Simulation summary

Task: estimate the r2SCAN+U result for CaMgNiF6 (No. 163).
Answer: mean on site force constant (Ca) 142 N/m, mean on site force constant (Mg) 206 N/m, mean on site force constant (Ni) 252 N/m and mean on site force constant (F) 114 N/m

Q: What does r²SCAN give for thallium(I) perchlorate (No. 62)?
A: The rms displacement along one axis at 298 K (Tl) is 0.199 Å, the rms displacement along one axis at 298 K (Cl) is 0.175 Å and the rms displacement along one axis at 298 K (O) is 0.226 Å.

Q: What does r²SCAN give for BaPdTeO6 (No. 149)?
A: The rms displacement at 298 K (Ba, c) is 0.076 Å, the rms displacement at 298 K (Ba, perpendicular to c) is 0.099 Å, the rms displacement at 298 K (Pd, c) is 0.077 Å, the rms displacement at 298 K (Pd, perpendicular to c) is 0.062 Å, the rms displacement at 298 K (Te, c) is 0.076 Å and the rms displacement at 298 K (Te, perpendicular to c) is 0.063 Å.

Q: What does r²SCAN give for DyBi2O4Br (P4/mmm) (at 600 K)?
A: The lattice thermal conductivity (a) is 4.5 W/(m K), the lattice thermal conductivity (b) is 4.5 W/(m K) and the lattice thermal conductivity (c) is 0.81 W/(m K).

Q: What does HSE give for copper(II) hexafluorosilicate (No. 2)?
A: The electronic permittivity is 2.12, the refractive index is 1.45, the birefringence is 0.047, the reflectance below the gap is 0.034 and the electronic polarisability is 5.65 Å³ per formula unit.

Task: estimate the r²SCAN result for SbO(PO4) (C2/c) (at 300 K).
Answer: lattice thermal conductivity 6.8 W/(m K), isotopically pure lattice thermal conductivity 6.8 W/(m K), lattice thermal conductivity in 100 nm grains 4.9 W/(m K), lattice thermal diffusivity 3.2 mm²/s, isochoric heat capacity 2.15 MJ/(m³ K) and heat capacity weighted anharmonic linewidth percent of frequency 1.8

Task: estimate the r2SCAN+U and HSE06 result for ZrVO4 (No. 12).
Answer: highest polar longitudinal frequency 1025 cm-1

Q: What does PBEsol on HSE06 bands + SOC give for electrons in chalcopyrite ZnSiAs2 (I-42d) (remark: The power factor isn't converged with the carriers' mesh of wavevectors)?
A: The highest phonon energy is 51 meV.

Task: estimate the r2SCAN + SOC result for holes in Ba2ZnGe2OS6 (P-421m).
Answer: Seebeck coefficient at 300 K (doping 1e+18 per cm³) 718 μV/K, Seebeck coefficient at 300 K (doping 1e+19 per cm³) 520 μV/K, Seebeck coefficient at 300 K (doping 1e+20 per cm³) 323 μV/K and Seebeck coefficient at 300 K (doping 1e+21 per cm³) 130 μV/K

Task: estimate the r2SCAN+U result for Cs4Co3F10 (No. 2) (remark: without LO-TO splitting).
Answer: top optical phonon 484 cm-1

Task: estimate the r2SCAN+rVV10 result for GaGeS (R-3m) (at 300 K).
Answer: frequency below which heat is carried in 100 nm grains (50%) 81 cm-1 and frequency below which heat is carried in 100 nm grains (90%) 137 cm-1

Q: What does r²SCAN give for MgHgSi2As4 (I-4)?
A: The static permittivity is 14.9.

Q: What does r2SCAN+U give for NaFeO2 (Pna21) (at 300 K)?
A: The frequency below which heat is carried (50%) is 64 cm-1 and the frequency below which heat is carried (90%) is 178 cm-1.

Q: What does r²SCAN give for barite (barium sulfate)?
A: The largest Pockels coefficient is 0.00 pm/V, the largest n3r is 0.00 pm/V and the largest n3r over the permittivity along the field is 0.00 pm/V.

Q: What does r²SCAN give for CuSb3(PO4)6 (No. 146)?
A: The rms displacement along one axis at 298 K (Cu) is 0.068 Å, the rms displacement along one axis at 298 K (Sb) is 0.061 Å, the rms displacement along one axis at 298 K (P) is 0.067 Å and the rms displacement along one axis at 298 K (O) is 0.099 Å.

Task: estimate the r²SCAN result for Ba2Sc2(B2O5)(BO3)2 (No. 15).
Answer: highest polar longitudinal frequency 1437 cm-1

Task: estimate the r2SCAN+rVV10 result for CdZnSn2Sb4 (No. 82) (at a temperature of 600 K).
Answer: lattice thermal conductivity (a) 3.1 W/(m K), lattice thermal conductivity (b) 3.1 W/(m K) and lattice thermal conductivity (c) 3.0 W/(m K)

Task: estimate the HSE result for MnInCr2O6 (P1).
Answer: electronic permittivity 5.07, refractive index 2.25, birefringence 0.142, reflectance below the gap 0.148 and electronic polarisability 14.5 Å³ per formula unit

Q: What does r2SCAN and HSE06 give for YbBO3 (R-3c)?
A: The strongest infrared line is 1218 cm-1, the strongest infrared line's intensity is 2912 km/mol, the total infrared intensity is 4455 km/mol and the highest polar longitudinal frequency is 1382 cm-1.

Task: estimate the r²SCAN result for wurtz-stannite Cu2MgSiS4.
Answer: static permittivity 8.0

Task: estimate the PBEsol + SOC result for HfZrAl4 (No. 216).
Answer: electron phonon coupling lambda 0.08, three lowest branches share of lambda 27 %, superconducting temperature 0.00 K, superconducting temperature anisotropic 0.00 K, Sommerfeld coefficient with phonon enhancement 3.4 mJ/(K² mol of formula units) and states of both spins at Fermi level 0.22 per eV per atom

Q: What does r2SCAN+rVV10 and r2SCAN give for Cu2InGaTe4 (No. 82)?
A: The mean electronic permittivity is 11.56.

Task: estimate the r²SCAN result for iridarsenite (iridium diarsenide) (at a temperature of 300 K).
Answer: cubic forces at classical thermal displacements percent of harmonic 11, four phonon percent of heat carrying phonons scattering 2 and tunnelling percent of conductivity 0.00

Q: What does r²SCAN give for Cu2In2O5 (Pna21)?
A: The rms displacement at 298 K (O, a) is 0.074 Å, the rms displacement at 298 K (O, b) is 0.083 Å and the rms displacement at 298 K (O, c) is 0.073 Å.

Task: estimate the r2SCAN + SOC result for p-type conduction in Sr5Bi2OS (No. 123) (remark: The undoped crystal's own electrons and holes change the coefficient by 10 μV/K or more up to 10¹⁸ per cm³ at 900 K, and the second set's often at heavier doping and lower temperature too. Those values hang on the gap, and on giving electrons and holes the same relaxation time. r2SCAN usually makes a gap too narrow. HSE06 gives these bands a gap of 0.90 eV).
Answer: Seebeck coefficient at 900 K (doping 1e+18 per cm³) 404 μV/K, Seebeck coefficient at 900 K (doping 1e+19 per cm³) 281 μV/K and Seebeck coefficient at 900 K (doping 1e+20 per cm³) 110 μV/K

Q: What does r²SCAN give for Na5Er4Si4O16F (No. 82)?
A: The static permittivity is 11.2.

Q: What does r²SCAN give for Ag4MnGe2S7 (No. 9) (at a temperature of 300 K)?
A: The lattice thermal conductivity is 0.36 W/(m K), the isotopically pure lattice thermal conductivity is 0.36 W/(m K), the lattice thermal conductivity in 100 nm grains is 0.32 W/(m K), the lattice thermal diffusivity is 0.21 mm²/s, the isochoric heat capacity is 1.72 MJ/(m³ K) and the heat capacity weighted anharmonic linewidth percent of frequency is 7.8.

Q: What does r2SCAN+rVV10 give for Sr2Bi2Te5 (No. 164) (at a temperature of 300 K)?
A: The median speed (heat carriers along the worst direction) is 0.74 km/s and the median lifetime (heat carriers along the worst direction) is 26 ps.

Q: What does r²SCAN give for Ba3As2O6 (No. 2)?
A: The electron Frohlich coupling is 6.10, the hole Frohlich coupling is 10.1 and the mean longitudinal polar phonon is 37 meV.

Q: What does r²SCAN give for Nb2Sn (No. 139)?
A: The highest phonon energy is 30 meV.

Q: What does r2SCAN+rVV10 give for Sc3AsTe3 (No. 11)?
A: The rms displacement at 298 K (Sc, a) is 0.095 Å, the rms displacement at 298 K (Sc, b) is 0.091 Å, the rms displacement at 298 K (Sc, c) is 0.095 Å, the rms displacement at 298 K (As, a) is 0.081 Å, the rms displacement at 298 K (As, b) is 0.077 Å and the rms displacement at 298 K (As, c) is 0.082 Å.

Task: estimate the r2SCAN + SOC result for p-type conduction in calcium selenite (No. 14).
Answer: highest power factor over relaxation time (300 K) 18 ×10¹⁰ W/(m K² s), highest power factor over relaxation time (600 K) 26 ×10¹⁰ W/(m K² s) and highest power factor over relaxation time (900 K) 27 ×10¹⁰ W/(m K² s)